First-principles data

Compound & Symmetry & Case & measured & Theory & Calculated smallest direct gap [eV] \\
\hline
C6H10Cl4N4Pt & P-1 & at 1.5 GPa & - & HSE06+D3 & 4.015 \\
BeCd7S6Se2 & P3m1, No. 156 & - & - & HSE06 & 1.677 \\
CdLi2STe & P3m1, No. 156 & (0001)-plane biaxial strain: +1.5% & - & DD-RSH-CAM & 2.705 \\
Sc2O3 & Pbcn & - & Sc2O3 (Ia-3): band gap 5.7 eV & PBE0 & 6.226 \\
TiPbSr2O6 & P4mm, No. 99 & - & - & HSE06 & 2.749 \\
1T-germanium(IV) sulfide & - & - & - & DD-PBE0 & 1.895 \\
SrSb4O6Br2 & I4/mmm, No. 139 & (001)-plane biaxial strain: -0.75% & - & HISS+SOC & 2.020 \\
cubic titanium(IV) sulfide & - & uniaxially strained by -2.4% along [001] & - & HSE06 & 0.179 \\